Simulation summary

Task: estimate the ωB97M-V//ωB97X-D3(BJ) result for the gas-phase dissociative ionization e⁻ + InMe2(dmae) → InMe2⁺ + dmae + 2 e⁻ (dmae: 2-dimethylaminoethoxo) (remark: not checked against measurements).
Answer: thermodynamic threshold (T = 0 K) 9.89 eV

Q: What does PBE0-D3(BJ)//ωB97X-D3(BJ) give for the gas-phase dissociative ionization e⁻ + Mo(C4H6)(CO) → Mo(CO) + 1,3-C4H6⁺ + 2 e⁻ (ligand: butadiene) (remark: not checked against measurements)?
A: The thermodynamic threshold (T = 0 K) is 11.53 eV.

Q: What does CCSD(T)//ωB97X-D3(BJ) give for the formation of the VOCl⁺/O⁻ ion pair in electron collisions with free VO2Cl molecules (remark: not checked against measurements; some of this molecule's thresholds have a large triples correction)?
A: The thermodynamic threshold (T = 0 K) is 13.08 eV.

Task: estimate the CCSD(T)//ωB97X-D3(BJ) result for the gas-phase dissociative ionization e⁻ + GeH3Et → GeH3 + C2H5⁺ + 2 e⁻ (remark: not checked against measurements).
Answer: thermodynamic threshold (T = 0 K) 11.28 eV

Task: estimate the r2SCAN-D4//ωB97X-D3(BJ) result for the gas-phase dissociative electron attachment e⁻ + TiCpH → TiH⁻ + Cp (remark: not checked against measurements).
Answer: thermodynamic threshold (T = 0 K) 3.62 eV

Task: estimate the ωB97M-V//ωB97X-D3(BJ) result for the gas-phase dissociative ionization e⁻ + SnMeI2 → SnMeI⁺ + I + 2 e⁻ (remark: not checked against measurements).
Answer: thermodynamic threshold (T = 0 K) 9.62 eV

Q: What does PBE0-D3(BJ)//ωB97X-D3(BJ) give for e + CF2=CH → H + CF2C+ + 2e (dissociative ionization, gas phase) (parent molecule: 2,2-difluorovinyl radical) (remark: not checked against measurements)?
A: The thermodynamic threshold (T = 0 K) is 15.22 eV.

Q: What does r2SCAN-D4//ωB97X-D3(BJ) give for the gas-phase dissociative electron attachment e⁻ + Mo(EtCp)(CO) → Mo(CO)⁻ + EtCp (remark: not checked against measurements; a ground state's spin is unsure)?
A: The thermodynamic threshold (T = 0 K) is 3.07 eV.

Task: estimate the PBE0-D3(BJ)//ωB97X-D3(BJ) result for the gas-phase dissociative ionization e⁻ + AlCpH2 → AlCpH⁺ + H + 2 e⁻ (remark: not checked against measurements).
Answer: thermodynamic threshold (T = 0 K) 8.56 eV

Q: What does ωB97M-V//ωB97X-D3(BJ) give for the gas-phase dissociative ionization e⁻ + Mg(iPr)Cl → Mg(iPr)⁺ + Cl + 2 e⁻ (remark: not checked against measurements)?
A: The thermodynamic threshold (T = 0 K) is 11.15 eV.

Task: estimate the B2GP-PLYP-D3(BJ)//ωB97X-D3(BJ) result for the gas-phase dissociative ionization e⁻ + SiI(NMe2)2 → SiI(NMe2) + NMe2⁺ + 2 e⁻ (remark: not checked against measurements; a ground state's spin is unsure; the ion is taken intact, though it has a lower isomer).
Answer: thermodynamic threshold (T = 0 K) 10.87 eV

Task: estimate the ωB97M-V//ωB97X-D3(BJ) result for the gas-phase dissociative electron attachment e⁻ + Ir(C5Me5)(C2H4)2 → Ir(C2H4)2⁻ + C5Me5 (remark: not checked against measurements).
Answer: thermodynamic threshold (T = 0 K) 3.21 eV

Q: What does ωB97M-V//ωB97X-D3(BJ) give for the gas-phase ion-pair formation e⁻ + SeMe(iPr) → Se(iPr)⁻ + CH3⁺ + e⁻ (remark: not checked against measurements)?
A: The thermodynamic threshold (T = 0 K) is 10.55 eV.

Q: What does r2SCAN-D4//ωB97X-D3(BJ) give for the gas-phase dissociative electron attachment e⁻ + Sb(iPr)Cl2 → Sb(iPr)Cl + Cl⁻ (remark: not checked against measurements)?
A: The thermodynamic threshold (T = 0 K) is -0.09 eV.

Q: What does PBE0-D3(BJ)//ωB97X-D3(BJ) give for the gas-phase ion-pair formation e⁻ + CuF(dmap) → Cu(dmap)⁺ + F⁻ + e⁻ (dmap: 1-dimethylamino-2-propoxo) (remark: not checked against measurements)?
A: The thermodynamic threshold (T = 0 K) is 8.16 eV.

Q: What does CCSD(T)//ωB97X-D3(BJ) give for the formation of the RuCl⁺/O⁻ ion pair in electron collisions with free RuOCl molecules (remark: not checked against measurements; some of this molecule's thresholds have a large triples correction; a ground state's spin is unsure)?
A: The thermodynamic threshold (T = 0 K) is 11.54 eV.

Task: estimate the r2SCAN-D4//ωB97X-D3(BJ) result for the gas-phase dissociative electron attachment e⁻ + GaBr3(SMe2) → GaBr2(SMe2) + Br⁻ (remark: not checked against measurements).
Answer: thermodynamic threshold (T = 0 K) 0.39 eV

Task: estimate the B2GP-PLYP-D3(BJ)//ωB97X-D3(BJ) result for the gas-phase ion-pair formation e⁻ + AcOtBu → tBu⁺ + OAc⁻ + e⁻ (parent molecule: tert-butyl acetate) (remark: not checked against measurements).
Answer: thermodynamic threshold (T = 0 K) 7.20 eV

Q: What does ωB97M-V//ωB97X-D3(BJ) give for the gas-phase dissociative electron attachment e⁻ + CF3CF=CHF → CHF=CF⁻ + CF3 (parent molecule: (Z)-1,2,3,3,3-pentafluoropropene) (remark: not checked against measurements)?
A: The thermodynamic threshold (T = 0 K) is 2.70 eV.

Q: What does CCSD(T)//ωB97X-D3(BJ) give for the gas-phase dissociative electron attachment e⁻ + GaMe2F → GaMe2 + F⁻ (remark: not checked against measurements)?
A: The thermodynamic threshold (T = 0 K) is 2.56 eV.

Q: What does PBE0-D3(BJ)//ωB97X-D3(BJ) give for the gas-phase dissociative electron attachment e⁻ + TiH2F2 → TiH2F⁻ + F (remark: not checked against measurements)?
A: The thermodynamic threshold (T = 0 K) is 4.80 eV.

Q: What does PBE0-D3(BJ)//ωB97X-D3(BJ) give for dissociative electron capture by gaseous CoF2Cl to give CoF2 + Cl⁻ (remark: not checked against measurements)?
A: The thermodynamic threshold (T = 0 K) is -1.45 eV.

Task: estimate the ωB97M-V//ωB97X-D3(BJ) result for the gas-phase DI channel e⁻ + OsO4 → 2e⁻ + OsO3⁺ + O (remark: not checked against measurements).
Answer: thermodynamic threshold (T = 0 K) 15.43 eV

Task: estimate the B2GP-PLYP-D3(BJ)//ωB97X-D3(BJ) result for the gas-phase DEA reaction ZnFBr + e⁻ → ZnF⁻ + Br (remark: not checked against measurements).
Answer: thermodynamic threshold (T = 0 K) 1.88 eV

Q: What does PBE0-D3(BJ)//ωB97X-D3(BJ) give for the gas-phase dissociative ionization e⁻ + Rh(CO)(PMe3) → Rh(PMe3)⁺ + CO + 2 e⁻ (remark: not checked against measurements)?
A: The thermodynamic threshold (T = 0 K) is 7.90 eV.

Q: What does CCSD(T)//ωB97X-D3(BJ) give for the process ZrHCl2(g) + e⁻ → ZrHCl(g) + Cl⁺(g) + 2e⁻ (remark: not checked against measurements)?
A: The thermodynamic threshold (T = 0 K) is 18.29 eV.

Q: What does PBE0-D3(BJ)//ωB97X-D3(BJ) give for the gas-phase dissociative ionization e⁻ + TiCpCl3 → TiCl3⁺ + Cp + 2 e⁻ (remark: not checked against measurements)?
A: The thermodynamic threshold (T = 0 K) is 12.06 eV.

Task: estimate the r2SCAN-D4//ωB97X-D3(BJ) result for the gas-phase dissociative ionization e⁻ + Ta(O)H(OiPr)2 → Ta(O)H(OiPr) + OiPr⁺ (rearranged) + 2 e⁻ (remark: not checked against measurements).
Answer: thermodynamic threshold (T = 0 K) 10.98 eV

Task: estimate the PBE0-D3(BJ)//ωB97X-D3(BJ) result for the gas-phase dissociative ionization e⁻ + EtPO3H2 → CH3CH2PO2OH⁺ (rearranged) + H + 2 e⁻ (parent molecule: ethylphosphonic acid) (remark: not checked against measurements).
Answer: thermodynamic threshold (T = 0 K) 12.19 eV

Task: estimate the r2SCAN-D4//ωB97X-D3(BJ) result for gas-phase OH⁺ formation via e⁻ + TiF(OH)3 → TiF(OH)2 + OH⁺ + 2e⁻ (remark: not checked against measurements).
Answer: thermodynamic threshold (T = 0 K) 17.70 eV

Q: What does CCSD(T)//ωB97X-D3(BJ) give for the gas-phase DEA reaction PdO(OH) + e⁻ → Pd(OH)⁻ + O (remark: not checked against measurements)?
A: The thermodynamic threshold (T = 0 K) is 1.33 eV.

Q: What does r2SCAN-D4//ωB97X-D3(BJ) give for the gas-phase dissociative electron attachment e⁻ + RuCpEt(CO)2 → RuEt(CO)2 + Cp⁻ (remark: not checked against measurements)?
A: The thermodynamic threshold (T = 0 K) is 1.94 eV.